Relaxed structures from a DFT study of these cases:
- P on Si's site with added H near the interface of SiO2 on the polar faces of 4H-SiC
- P on Si's site near the interface of SiO2 on the polar faces of 4H-SiC

They can include metastable forms and reference structures, such as a clean host or a free molecule. Learned potentials proposed many of the starting structures, and made any amorphous part.

A periodic cell (C91H8O63PSi119, net moment 1 μB), relaxed in r2SCAN:
282
Lattice="11.0972 0 0 -0.4268 11.089 0 -0.8096 0.6209 25.9901" pbc="T T T"
C 4.066 4.637 0.501
C 4.937 1.636 0.643
C 3.175 7.626 0.619
C 7.967 1.042 0.731
C 0.978 5.302 0.722
C 6.163 6.864 0.694
C 8.282 9.028 0.696
C 10.856 0.113 0.757
C 1.892 2.384 0.754
C 10.02 3.052 0.779
C 7.039 3.891 0.771
C 9.189 6.068 0.809
C 0.189 8.29 0.796
C 5.309 9.817 0.778
C 2.323 10.561 0.752
Si 3.631 2.9 1.23
Si 2.759 5.854 1.166
Si 6.602 2.176 1.343
Si 5.744 5.131 1.289
Si 7.859 7.322 1.346
Si 4.882 8.086 1.326
Si 1.901 8.819 1.337
Si 7.039 10.322 1.265
Si 1.465 0.663 1.373
Si 0.611 3.58 1.378
Si 8.744 4.318 1.385
Si -0.219 6.586 1.43
Si 9.989 9.5 1.371
Si 4.039 11.044 1.357
Si 9.639 1.366 1.489
C 2.757 5.845 3.122
C 6.601 2.153 3.23
C 3.626 2.9 3.158
C 5.735 5.113 3.19
C 7.883 7.32 3.229
C 4.885 8.073 3.211
C 1.912 8.806 3.226
C 7.041 10.313 3.186
C 4.041 11.038 3.236
C 1.475 0.67 3.254
C 9.609 1.39 3.325
C 0.626 3.611 3.258
C 8.743 4.357 3.258
C -0.214 6.573 3.284
C 10.007 9.523 3.253
Si 5.317 3.388 3.838
Si 2.347 4.128 3.818
Si 4.456 6.342 3.82
Si 1.504 7.074 3.848
Si 6.599 8.572 3.832
Si 6.178 0.431 3.856
Si 3.191 1.181 3.852
Si 0.217 1.897 3.917
Si 8.306 2.634 3.887
Si 10.452 4.846 3.889
Si 7.445 5.595 3.851
Si 9.589 7.806 3.884
Si 3.614 9.308 3.86
Si 0.627 10.028 3.875
Si 8.733 10.753 3.894
C 5.321 3.382 5.74
C 2.351 4.128 5.732
C 7.45 5.597 5.743
C 4.462 6.345 5.725
C 1.502 7.076 5.745
C 6.599 8.567 5.732
C 6.178 0.419 5.75
C 3.192 1.176 5.755
C 0.209 1.9 5.792
C 8.305 2.634 5.769
C 10.451 4.852 5.769
C 9.594 7.81 5.767
C 3.616 9.306 5.756
C 0.632 10.032 5.77
C 8.733 10.757 5.776
Si 1.49 0.671 6.402
Si 9.587 1.398 6.388
Si 6.594 2.14 6.378
Si 3.621 2.896 6.385
Si 0.648 3.631 6.382
Si 8.736 4.364 6.374
Si 5.738 5.112 6.359
Si 2.772 5.847 6.383
Si -0.208 6.581 6.373
Si 7.874 7.329 6.362
Si 4.893 8.069 6.369
Si 1.917 8.801 6.389
Si 10.021 9.535 6.395
Si 7.024 10.28 6.394
Si 4.045 11.03 6.386
C 5.737 5.113 8.242
C 7.872 7.336 8.238
C 1.489 0.675 8.293
C 9.586 1.396 8.262
C 6.591 2.131 8.263
C 3.623 2.891 8.287
C 0.653 3.633 8.263
C 8.74 4.363 8.253
C 2.77 5.847 8.283
C -0.203 6.587 8.251
C 4.897 8.068 8.265
C 1.918 8.802 8.281
C 10.024 9.54 8.279
C 7.024 10.284 8.286
C 4.043 11.027 8.283
Si 7.002 3.862 8.845
Si 9.171 6.12 8.837
Si 7.882 0.921 8.923
Si 4.892 1.656 8.942
Si 1.919 2.407 8.928
Si 10.047 3.113 8.858
Si 4.044 4.614 8.922
Si 1.063 5.353 8.916
Si 6.173 6.832 8.888
Si 3.201 7.572 8.925
Si 0.21 8.306 8.906
Si 8.311 9.052 8.9
Si 5.316 9.79 8.919
Si 2.342 10.528 8.918
Si -0.654 11.271 8.911
C 10.057 3.103 10.722
C 6.995 3.85 10.7
C 9.166 6.13 10.688
C 7.884 0.918 10.836
C 1.917 2.416 10.836
C 4.049 4.615 10.833
C 1.063 5.351 10.829
C 6.174 6.82 10.781
C 3.216 7.578 10.83
C 0.209 8.302 10.8
C 8.319 9.053 10.792
C 5.31 9.799 10.82
C 2.336 10.531 10.809
C -0.657 11.28 10.806
C 4.888 1.657 10.875
Si 8.739 4.366 11.118
Si 1.482 0.681 11.416
Si 5.782 5.095 11.401
Si -0.251 6.568 11.403
Si 7.866 7.329 11.389
Si 1.918 8.803 11.426
Si 10.028 9.549 11.402
Si 7.022 10.249 11.439
Si 9.592 1.426 11.455
Si 6.616 2.162 11.46
Si 3.611 2.909 11.507
Si 0.613 3.629 11.463
Si 2.782 5.857 11.461
Si 4.956 8.075 11.475
Si 4.03 11.004 11.483
C 8.745 4.35 12.845
C 1.488 0.682 13.276
C 5.829 5.084 13.291
C -0.279 6.539 13.311
C 7.9 7.281 13.298
C 1.902 8.802 13.306
C 10.028 9.561 13.28
C 7.026 10.277 13.342
C 9.591 1.454 13.436
C 6.63 2.174 13.402
C 0.575 3.633 13.421
C 2.801 5.873 13.372
C 4.956 8.067 13.434
C 4.032 10.986 13.414
C 3.593 2.927 13.474
Si 7.646 5.434 13.837
P 6.676 8.54 13.775
Si 8.365 2.88 13.899
Si 10.204 4.798 13.871
Si 1.435 7.082 13.908
Si 9.611 7.818 13.863
Si 0.635 10.05 13.898
Si 8.743 10.787 13.944
Si 6.171 0.433 13.995
Si 3.172 1.155 13.974
Si 0.236 1.879 14.001
Si 5.357 3.413 13.981
Si 4.57 6.302 13.951
Si 2.259 4.203 14.053
Si 3.571 9.229 14.066
C 8.732 4.392 15.175
H 1.267 7.157 15.354
O 6.946 8.567 15.427
O 9.509 7.941 15.492
O 0.679 10.218 15.547
O 6.045 0.411 15.608
O 2.964 1.036 15.607
O 5.513 3.622 15.617
O 4.801 6.165 15.58
O 8.71 10.513 15.573
O 0.432 1.664 15.665
O 2 4.487 15.671
O 3.335 8.966 15.684
Si 8.424 8.995 16.09
Si 1.538 0.553 16.234
H 8.714 4.427 16.261
Si 5.187 4.911 16.545
H 10.393 1.751 17.103
Si 2.397 5.136 17.112
O 2.433 6.754 17.108
Si 3.075 8.248 17.133
Si 6.208 0.726 17.171
O 7.432 1.766 17.329
O 3.877 4.572 17.43
O 6.274 5.281 17.679
O 8.611 8.922 17.665
O 1.657 0.426 17.835
O 4.87 1.433 17.768
O 4.536 8.157 17.808
O 6.063 10.381 17.89
O 10.002 1.519 17.958
O 2.095 9.113 18.09
O 1.494 4.582 18.336
Si 8.593 2.143 18.391
O 8.711 3.765 18.524
O 8.918 6.474 18.701
Si 5.551 9.052 18.675
Si 8.341 7.972 18.941
Si 1.472 10.337 18.951
O 6.735 8.044 19.118
Si 4.545 2.207 19.16
O 2.984 2.599 19.285
Si 5.875 5.029 19.274
O 5.486 3.471 19.417
Si 8.69 5.067 19.491
O 0.047 10.029 19.634
Si 1.876 3.702 19.659
O 8.145 1.443 19.782
H 4.822 5.917 19.752
O 4.804 9.549 20.001
O 0.521 2.995 20.2
O 7.221 5.214 20.158
O 9.04 8.602 20.239
O 2.477 10.686 20.196
O 4.955 1.163 20.315
O 9.8 4.87 20.642
Si 4.032 10.77 20.698
Si 10.08 9.697 20.803
O 2.431 4.649 20.883
Si 8.66 1.165 21.283
Si -0.522 3.603 21.297
O 9.244 10.985 21.313
O 9.513 2.477 21.726
O 1.052 6.7 21.748
O -0.239 9.023 22.054
O 7.343 0.93 22.215
Si 1.649 5.251 22.178
O 4.508 10.668 22.244
O 0.406 4.222 22.497
Si 0.195 7.642 22.749
Si 5.619 11.524 23.077
O 9.967 6.8 23.198
O 2.53 5.518 23.509
O 5.225 1.577 23.839
O 1.144 7.929 24.035
O 8.84 4.463 24.095
O 4.106 3.704 24.219
O 9.774 2.036 24.313
O 5.084 5.992 24.306
O 3.94 8.183 24.263
O 6.682 8.248 24.273
O 2.394 10.12 24.331
O 8.712 10.38 24.327
O 6.162 10.654 24.312
O 0.004 11.236 24.328
O 2.623 1.587 24.363
Si 9.596 5.881 24.469
Si 3.681 5.181 24.605
Si 4.075 2.21 24.752
Si 5.326 7.515 24.816
Si 2.445 8.564 24.76
Si 7.321 9.672 24.834
Si 1.503 11.321 24.9
Si 9.638 11.628 24.883
Si 8.806 3.125 25.042
O 7.454 2.142 25.321
O -0.086 5.671 25.281
O 8.553 6.767 25.35
H 1 3.017 25.648
H 6.261 4.5 25.667
H -0.641 8.864 25.691
H 4.466 10.45 25.675

A periodic cell (C91H8O63PSi119, charge +2, net moment 1 μB), relaxed in r2SCAN:
282
Lattice="11.0972 0 0 -0.4268 11.089 0 -0.8096 0.6209 25.9901" pbc="T T T"
C 4.062 4.636 0.497
C 4.934 1.636 0.64
C 3.177 7.628 0.614
C 7.968 1.043 0.718
C 1.89 2.386 0.749
C 0.967 5.293 0.702
C 6.169 6.863 0.69
C 8.286 9.029 0.691
C 2.324 10.565 0.746
C 10.857 0.113 0.75
C 10.016 3.048 0.771
C 7.033 3.888 0.766
C 9.198 6.057 0.785
C 0.194 8.292 0.79
C 5.309 9.818 0.772
Si 3.628 2.903 1.228
Si 2.762 5.866 1.165
Si 6.592 2.176 1.34
Si 5.739 5.134 1.287
Si 7.854 7.337 1.348
Si 4.882 8.091 1.323
Si 1.906 8.828 1.334
Si 7.034 10.326 1.259
Si 1.463 0.664 1.37
Si 0.601 3.574 1.379
Si 8.738 4.311 1.381
Si -0.218 6.606 1.436
Si 9.987 9.508 1.37
Si 4.036 11.048 1.353
Si 9.637 1.365 1.487
C 2.754 5.845 3.118
C 6.602 2.15 3.227
C 3.625 2.9 3.157
C 5.734 5.112 3.188
C 7.887 7.318 3.225
C 4.885 8.072 3.208
C 1.913 8.808 3.223
C 7.043 10.313 3.181
C 4.042 11.037 3.234
C 1.475 0.671 3.252
C 9.609 1.389 3.322
C 0.624 3.611 3.255
C 8.741 4.357 3.252
C -0.215 6.572 3.279
C 10.009 9.523 3.251
Si 5.313 3.388 3.838
Si 2.346 4.128 3.817
Si 4.454 6.344 3.819
Si 1.506 7.08 3.85
Si 6.595 8.576 3.831
Si 6.175 0.431 3.856
Si 3.19 1.182 3.852
Si 0.216 1.897 3.917
Si 8.303 2.634 3.886
Si 10.449 4.845 3.888
Si 7.442 5.595 3.851
Si 9.587 7.812 3.888
Si 3.613 9.311 3.861
Si 0.627 10.032 3.876
Si 8.732 10.755 3.893
C 6.178 0.419 5.749
C 5.32 3.381 5.739
C 2.349 4.128 5.731
C 7.449 5.597 5.742
C 4.46 6.344 5.723
C 1.5 7.076 5.745
C 6.598 8.567 5.73
C 3.191 1.175 5.755
C 0.208 1.9 5.792
C 8.304 2.634 5.767
C 10.449 4.853 5.767
C 9.593 7.81 5.767
C 3.615 9.306 5.755
C 0.631 10.033 5.771
C 8.732 10.758 5.775
Si 1.49 0.672 6.403
Si 9.587 1.399 6.387
Si 6.594 2.139 6.378
Si 3.62 2.894 6.386
Si 0.647 3.631 6.383
Si 8.735 4.363 6.374
Si 5.737 5.11 6.359
Si 2.77 5.845 6.382
Si -0.208 6.58 6.374
Si 7.873 7.328 6.36
Si 4.892 8.068 6.367
Si 1.916 8.801 6.39
Si 10.021 9.535 6.397
Si 7.024 10.28 6.391
Si 4.044 11.029 6.388
C 5.734 5.114 8.244
C 7.87 7.337 8.238
C 1.487 0.676 8.294
C 9.584 1.397 8.262
C 6.589 2.131 8.263
C 3.621 2.891 8.287
C 0.651 3.634 8.263
C 8.738 4.363 8.254
C 2.767 5.848 8.283
C -0.205 6.587 8.252
C 4.895 8.068 8.264
C 1.916 8.802 8.283
C 10.022 9.541 8.282
C 7.022 10.284 8.285
C 4.042 11.027 8.286
Si 7 3.861 8.844
Si 9.171 6.119 8.832
Si 7.882 0.922 8.918
Si 4.89 1.657 8.942
Si 1.917 2.407 8.929
Si 10.046 3.113 8.859
Si 4.04 4.612 8.922
Si 1.061 5.352 8.918
Si 6.171 6.833 8.882
Si 3.198 7.571 8.919
Si 0.208 8.306 8.906
Si 8.308 9.052 8.896
Si 5.315 9.79 8.914
Si 2.339 10.529 8.919
Si -0.655 11.273 8.912
C 10.054 3.104 10.724
C 6.991 3.851 10.699
C 9.168 6.128 10.688
C 7.884 0.923 10.84
C 1.914 2.418 10.838
C 4.045 4.616 10.833
C 1.06 5.352 10.832
C 6.174 6.831 10.784
C 3.206 7.575 10.836
C 0.205 8.303 10.801
C 8.309 9.052 10.795
C 5.316 9.79 10.824
C 2.335 10.532 10.809
C -0.66 11.282 10.806
C 4.886 1.656 10.875
Si 8.735 4.361 11.12
Si 1.481 0.685 11.419
Si 5.776 5.092 11.399
Si -0.249 6.571 11.408
Si 7.885 7.311 11.366
Si 4.919 8.067 11.444
Si 1.909 8.81 11.431
Si 10.028 9.552 11.402
Si 7.027 10.277 11.417
Si 9.595 1.433 11.462
Si 6.609 2.166 11.463
Si 3.606 2.908 11.511
Si 0.61 3.63 11.47
Si 2.774 5.851 11.47
Si 4.026 11.006 11.485
C 8.737 4.36 12.846
C 1.484 0.687 13.276
C 5.822 5.08 13.283
C -0.291 6.547 13.314
C 7.872 7.321 13.293
C 1.902 8.803 13.308
C 10.032 9.568 13.28
C 7.021 10.228 13.335
C 9.582 1.456 13.446
C 6.628 2.167 13.403
C 0.567 3.638 13.424
C 2.797 5.88 13.38
C 4.99 8.073 13.434
C 4.026 10.986 13.411
C 3.588 2.929 13.476
Si 7.625 5.435 13.833
Si 8.357 2.889 13.907
Si 10.198 4.803 13.877
Si 1.426 7.087 13.921
Si 9.609 7.837 13.862
P 6.678 8.537 13.919
Si 0.64 10.059 13.905
Si 8.751 10.781 13.945
Si 6.158 0.427 13.994
Si 3.166 1.158 13.98
Si 0.234 1.882 14.013
Si 5.35 3.409 13.988
Si 4.573 6.291 13.957
Si 2.252 4.205 14.067
Si 3.569 9.239 14.067
C 8.718 4.421 15.176
H 1.251 7.166 15.366
O 9.492 7.939 15.49
O 6.938 8.566 15.496
O 0.672 10.221 15.549
O 6.067 0.393 15.602
O 2.966 1.027 15.607
O 5.519 3.63 15.614
O 4.818 6.172 15.577
O 8.695 10.513 15.573
O 0.438 1.669 15.668
O 1.988 4.489 15.676
O 3.344 8.937 15.669
Si 8.461 9.01 16.137
Si 1.539 0.555 16.246
H 8.694 4.459 16.262
Si 5.191 4.914 16.554
H 10.42 1.787 17.143
Si 2.392 5.133 17.122
O 2.433 6.751 17.101
Si 3.079 8.241 17.139
Si 6.222 0.717 17.173
O 7.446 1.758 17.315
O 3.875 4.571 17.42
O 6.278 5.288 17.68
O 8.648 8.931 17.698
O 1.655 0.427 17.842
O 4.881 1.417 17.762
O 4.544 8.156 17.801
O 6.083 10.365 17.876
O 10.005 1.507 17.97
O 2.098 9.12 18.075
O 1.494 4.576 18.343
Si 8.596 2.141 18.392
O 8.717 3.764 18.506
O 8.931 6.471 18.699
Si 5.56 9.046 18.675
Si 8.354 7.962 18.967
Si 1.472 10.332 18.955
O 6.746 8.038 19.109
Si 4.555 2.199 19.155
O 2.996 2.597 19.275
Si 5.887 5.022 19.278
O 5.503 3.461 19.397
Si 8.702 5.06 19.485
O 0.045 10.016 19.629
Si 1.883 3.691 19.664
O 8.136 1.446 19.78
H 4.829 5.904 19.759
O 4.813 9.549 19.995
O 0.533 2.978 20.208
O 7.235 5.207 20.155
O 2.479 10.675 20.196
O 4.958 1.158 20.314
O 9.042 8.589 20.268
O 9.814 4.86 20.631
Si 4.033 10.765 20.694
Si 10.083 9.698 20.807
O 2.437 4.64 20.887
Si 8.658 1.165 21.279
Si -0.516 3.594 21.294
O 9.244 10.986 21.309
O 9.512 2.476 21.728
O 1.059 6.701 21.745
O -0.227 9.036 22.061
O 7.346 0.927 22.219
Si 1.648 5.247 22.172
O 4.506 10.661 22.242
O 0.401 4.225 22.501
Si 0.203 7.649 22.738
Si 5.618 11.517 23.068
O 9.969 6.807 23.187
O 2.522 5.515 23.514
O 5.227 1.565 23.846
O 1.145 7.927 24.037
O 8.83 4.466 24.094
O 4.119 3.705 24.221
O 9.77 2.033 24.31
O 5.087 5.99 24.308
O 3.948 8.188 24.262
O 6.701 8.233 24.279
O 2.402 10.124 24.329
O 8.716 10.373 24.326
O 6.159 10.642 24.307
O 0.006 11.234 24.323
O 2.618 1.596 24.362
Si 9.592 5.88 24.439
Si 3.682 5.18 24.592
Si 4.076 2.208 24.74
Si 2.449 8.566 24.745
Si 5.33 7.514 24.804
Si 7.324 9.669 24.821
Si 1.506 11.325 24.887
Si 9.64 11.625 24.87
Si 8.801 3.121 25.03
O 7.448 2.138 25.32
O -0.099 5.702 25.285
O 8.571 6.772 25.355
H 0.998 3.02 25.644
H 6.255 4.495 25.661
H -0.635 8.863 25.685
H 4.467 10.449 25.669

A periodic cell (C91H8O63PSi119, charge +1), relaxed in HSE06:
282
Lattice="11.0972 0 0 -0.4268 11.089 0 -0.8096 0.6209 25.9901" pbc="T T T"
C 4.059 4.635 0.514
C 3.166 7.625 0.636
C 7.964 1.048 0.744
C 4.934 1.635 0.66
C 0.969 5.301 0.733
C 6.154 6.864 0.713
C 8.273 9.033 0.714
C 10.851 0.115 0.78
C 1.887 2.383 0.774
C 10.014 3.053 0.804
C 7.032 3.892 0.79
C 9.184 6.069 0.816
C 0.182 8.291 0.817
C 5.305 9.819 0.793
C 2.318 10.562 0.772
Si 3.628 2.899 1.242
Si 2.751 5.853 1.177
Si 5.735 5.131 1.3
Si 4.874 8.087 1.338
Si 7.034 10.329 1.279
Si 1.459 0.663 1.391
Si 6.597 2.177 1.36
Si 0.607 3.58 1.396
Si 8.737 4.321 1.399
Si -0.226 6.586 1.445
Si 7.853 7.323 1.355
Si 1.895 8.82 1.351
Si 9.981 9.501 1.386
Si 4.034 11.045 1.37
Si 9.633 1.366 1.509
C 2.751 5.844 3.132
C 6.595 2.153 3.247
C 3.621 2.9 3.171
C 5.728 5.113 3.203
C 7.876 7.32 3.24
C 4.877 8.074 3.224
C 1.906 8.806 3.241
C 7.035 10.314 3.199
C 1.469 0.67 3.271
C 9.603 1.39 3.344
C 0.62 3.61 3.275
C 8.736 4.359 3.273
C -0.221 6.573 3.299
C 10 9.523 3.269
C 4.035 11.038 3.25
Si 5.31 3.389 3.845
Si 2.342 4.127 3.824
Si 4.448 6.342 3.824
Si 6.592 8.573 3.834
Si 6.172 0.431 3.863
Si 3.186 1.181 3.859
Si 0.211 1.897 3.926
Si 8.299 2.635 3.894
Si 10.446 4.845 3.896
Si 7.438 5.596 3.855
Si 1.498 7.073 3.853
Si 9.582 7.805 3.89
Si 3.607 9.309 3.866
Si 0.62 10.027 3.883
Si 8.726 10.752 3.902
C 5.314 3.382 5.748
C 2.345 4.128 5.739
C 7.443 5.597 5.75
C 4.454 6.344 5.731
C 6.591 8.567 5.737
C 6.171 0.419 5.758
C 3.185 1.175 5.764
C 0.202 1.899 5.802
C 8.298 2.634 5.777
C 10.444 4.851 5.777
C 1.495 7.075 5.752
C 9.586 7.809 5.775
C 3.609 9.306 5.763
C 0.624 10.031 5.779
C 8.726 10.756 5.785
Si 1.484 0.671 6.401
Si 9.58 1.397 6.384
Si 6.586 2.139 6.375
Si 3.614 2.895 6.384
Si 0.642 3.631 6.38
Si 8.729 4.363 6.371
Si 5.73 5.112 6.356
Si 2.764 5.846 6.38
Si -0.214 6.58 6.369
Si 7.866 7.329 6.355
Si 4.886 8.068 6.363
Si 1.91 8.8 6.386
Si 10.014 9.534 6.394
Si 7.016 10.28 6.389
Si 4.037 11.029 6.385
C 5.727 5.113 8.244
C 7.864 7.336 8.236
C 1.482 0.674 8.295
C 9.578 1.395 8.262
C 6.583 2.128 8.263
C 3.615 2.889 8.288
C 0.646 3.632 8.263
C 8.732 4.361 8.256
C 2.762 5.846 8.284
C -0.209 6.586 8.251
C 4.889 8.067 8.264
C 1.911 8.8 8.283
C 10.016 9.539 8.283
C 7.016 10.283 8.286
C 4.036 11.025 8.287
Si 10.042 3.11 8.848
Si 6.993 3.86 8.832
Si 9.165 6.119 8.819
Si 7.876 0.921 8.91
Si 4.883 1.656 8.935
Si 1.912 2.406 8.921
Si 4.035 4.611 8.914
Si 1.056 5.35 8.909
Si 6.165 6.832 8.872
Si 3.192 7.569 8.91
Si 0.203 8.305 8.896
Si 8.302 9.05 8.886
Si 5.309 9.788 8.906
Si 2.334 10.527 8.911
Si -0.661 11.271 8.902
C 10.051 3.099 10.714
C 6.984 3.847 10.688
C 9.163 6.127 10.676
C 7.879 0.921 10.833
C 1.909 2.416 10.831
C 4.039 4.613 10.825
C 1.055 5.349 10.824
C 6.168 6.829 10.776
C 3.201 7.572 10.829
C 0.201 8.3 10.792
C 8.303 9.05 10.786
C 5.31 9.788 10.818
C 2.33 10.529 10.804
C -0.666 11.28 10.799
C 4.88 1.653 10.87
Si 8.731 4.358 11.09
Si 7.879 7.309 11.347
Si 1.475 0.682 11.402
Si 9.59 1.429 11.447
Si 6.604 2.164 11.449
Si 5.771 5.09 11.38
Si -0.254 6.567 11.39
Si 4.913 8.064 11.43
Si 1.904 8.806 11.415
Si 10.023 9.549 11.383
Si 7.021 10.274 11.402
Si 3.601 2.905 11.498
Si 0.605 3.626 11.455
Si 2.769 5.847 11.453
Si 4.021 11.004 11.473
C 8.733 4.356 12.817
C 1.478 0.683 13.261
C 5.819 5.078 13.265
C -0.297 6.54 13.295
C 7.864 7.316 13.273
C 1.897 8.799 13.293
C 10.027 9.563 13.262
C 7.014 10.221 13.321
C 9.575 1.453 13.431
C 6.625 2.165 13.387
C 0.56 3.633 13.41
C 2.794 5.876 13.363
C 4.988 8.071 13.419
C 4.021 10.982 13.403
C 3.582 2.927 13.463
Si 10.191 4.798 13.848
Si 7.623 5.431 13.802
Si 9.603 7.831 13.835
Si 8.352 2.888 13.877
Si 4.57 6.287 13.933
Si 1.421 7.081 13.898
P 6.676 8.532 13.895
Si 0.634 10.055 13.882
Si 8.745 10.772 13.923
Si 6.155 0.426 13.979
Si 3.157 1.155 13.963
Si 0.227 1.877 13.995
Si 5.346 3.408 13.967
Si 2.246 4.203 14.047
Si 3.564 9.233 14.05
C 8.713 4.418 15.138
H 1.248 7.156 15.344
O 9.488 7.927 15.463
O 6.939 8.556 15.465
O 0.664 10.216 15.525
O 8.692 10.496 15.549
O 6.075 0.402 15.589
O 2.95 1.022 15.589
O 0.427 1.657 15.65
O 5.516 3.633 15.591
O 4.818 6.168 15.553
O 1.981 4.492 15.656
O 3.339 8.931 15.653
Si 8.457 8.993 16.106
Si 1.526 0.544 16.224
H 8.692 4.457 16.223
Si 5.185 4.914 16.529
H 10.404 1.794 17.109
Si 2.387 5.136 17.098
O 2.429 6.752 17.075
Si 3.069 8.242 17.122
Si 6.214 0.719 17.161
O 7.442 1.746 17.326
O 3.869 4.575 17.391
O 4.875 1.429 17.741
O 6.264 5.282 17.661
O 8.634 8.903 17.666
O 4.524 8.168 17.799
O 1.216 11.493 17.819
O 10.004 1.528 17.944
O 6.057 10.367 17.864
O 2.078 9.106 18.058
O 1.499 4.589 18.327
Si 8.596 2.141 18.39
O 8.7 3.764 18.498
O 8.917 6.463 18.705
Si 5.547 9.051 18.671
Si 1.465 10.321 18.943
Si 8.343 7.957 18.95
Si 4.539 2.201 19.134
O 6.737 8.044 19.091
O 2.983 2.605 19.255
Si 5.869 5.019 19.257
O 5.482 3.462 19.381
Si 8.684 5.051 19.486
O 0.05 10.012 19.637
Si 1.88 3.706 19.651
H 4.814 5.905 19.736
O 8.163 1.446 19.782
O 4.818 9.551 19.998
O 7.212 5.201 20.139
O 0.528 2.997 20.182
O 9.038 8.594 20.237
O 2.486 10.664 20.169
O 4.942 1.157 20.285
O 9.785 4.836 20.634
Si 4.032 10.768 20.688
Si 10.082 9.68 20.809
O 2.436 4.649 20.872
Si 8.667 1.154 21.284
Si -0.513 3.585 21.29
O 9.238 10.964 21.306
O 9.541 2.449 21.729
O 1.056 6.687 21.76
O -0.243 8.998 22.054
O 7.343 0.93 22.206
Si 1.657 5.237 22.176
O 4.509 10.684 22.23
O 0.416 4.207 22.481
Si 0.199 7.626 22.761
Si 5.621 11.528 23.074
O 9.977 6.785 23.221
O 2.535 5.49 23.51
O 5.225 1.572 23.846
O 1.15 7.922 24.041
O 8.834 4.462 24.129
O 4.123 3.702 24.244
O 9.756 2.034 24.338
O 5.074 5.997 24.326
O 3.934 8.189 24.286
O 6.676 8.249 24.304
O 6.164 10.652 24.303
O 2.628 1.586 24.385
O 2.379 10.12 24.351
O 8.71 10.38 24.358
O -0.001 11.252 24.353
Si 9.593 5.877 24.493
Si 3.68 5.175 24.616
Si 4.081 2.206 24.765
Si 5.316 7.518 24.835
Si 2.439 8.566 24.775
Si 7.315 9.676 24.849
Si 1.498 11.326 24.92
Si 9.632 11.632 24.907
Si 8.797 3.123 25.07
O -0.096 5.67 25.313
O 7.448 2.145 25.36
O 8.557 6.766 25.375
H 0.995 3.012 25.67
H 6.253 4.5 25.686
H -0.647 8.867 25.712
H 4.465 10.451 25.691
